Calculated properties

## bare monoclinic HfO2(-111), one impact of a neutral 25 eV C atom, incident along the normal, aimed at a point 0.1 Å from the highest Hf atom, on a line that passes 1.69 Å from O at the top and 0.10 Å from Hf 0.9 Å below the top, slab at 0 K
PBEsol on r2SCAN geometries results
remark: not checked against measurements; one trajectory, not a mean; too near zero to tell its sign
lasting energy change (of the relaxed slab and whatever left it, at rest, over the untouched slab and the free projectile): 0.10 eV

## α-cristobalite SiO2(101) slab with single (Q3) silanols at a coverage of 4.9 nm⁻², Zr atom (in C6H17N3Zr; bonded to 3 N and C, and to 2 O of the surface) of the adsorbed product of the step O-Zr(NMe2)3* + O → O-Zr(NMe2)2(NMeCH2)* + OH (earlier: Zr(NMe2)4 binds at O-H and loses NMe2 as HNMe2), 0.61 nm⁻² coverage
r2SCAN ΔSCF on r2SCAN+rVV10 geometries results
remark: its lab check passed, but had no case like this; its calibration, in a metal, may not carry over; the product may have lower forms; less sure for a transition metal in a compound
core-level Zr 3d5/2 binding energy (from the vacuum level of the adsorbate-free surface, calibrated to one measured line): 185.99 eV